Calculated properties

FeCoNi₂Pt₄ in I4/mmm, No. 139 by rVV10 (remark: doubtful: it includes the strain energy of another functional's geometry) -> formation energy per atom -0.10 eV/atom
BaAsP₂ in P-1, No. 2 by GGA-PBEsol -> formation energy per atom -0.67 eV/atom
HgGa₄Sb₄Te in R3m, No. 160 by GGA-PBEsol -> formation energy per atom -0.12 eV/atom
La₄N₂SSe₂ in C2/m, No. 12 by PET-OMat-S (machine-learned potential) -> formation energy per atom -1.90 eV/atom
Cu₈Se in I4/mmm, No. 139 by HSE (remark: doubtful: it includes the strain energy of another functional's geometry) -> formation energy per atom 0.01 eV/atom
IrRh₄In₅ in P4/mmm, No. 123 by r²SCAN -> formation energy per atom -0.44 eV/atom
Ba8Pt3S in R-3m by DFT-LDA (remark: doubtful: it includes the strain energy of another functional's geometry) -> formation energy per atom -0.75 eV/atom
MnPt₃O₈ in R-3m, No. 166 by GAM (remark: not the ground state; doubtful: it includes the strain energy of another functional's geometry) -> formation energy per atom -0.41 eV/atom